crystalline TiW/a-ZrO2 interface, with 4.5 interfacial O atoms per nm² by r2SCAN (remark: a learned potential made the glass; this method failed its lab check) → effective workfunction Φ_eff 3.762 eV
crystalline Mo3NbN4 on amorphous Al2O3 with 4.5 O/nm² between them by r2SCAN (remark: a learned potential made the glass; this method failed its lab check) → effective workfunction Φ_eff 5.085 eV
Ru3W on amorphous ZrO2 by r2SCAN (remark: a learned potential made the glass; this method failed a lab check: effective work function on HfO₂) → effective workfunction Φ_eff 4.345 eV
crystalline Ti3YN4/a-HfO2 interface, with 4.5 interfacial O atoms per nm² by r2SCAN (remark: a learned potential made the glass; this method failed its lab check) → effective workfunction Φ_eff 4.534 eV